Calculated properties

slab of AlN(10-10) with one NH2 adsorbed at each top-layer Al site and one H at each top-layer N site, etch step *Al + *NH + HF(g) + NH3(g) → *Al-F + *NH-H + NH3(g) (HF splitting its H-F bond over Al and NH, with NH3 as the proton's relay), computational cell spanning 0.93 nm² in the surface plane; HSE06-D3(BJ)//r2SCAN+rVV10; calculated energy gap Eg of the thin slab with its surface states prior to the reaction: 4.92 eV; energy of the highest occupied state of the initial slab, referenced to vacuum: -5.92 eV; energy of the lowest unoccupied state of the initial slab, referenced to vacuum: -1.00 eV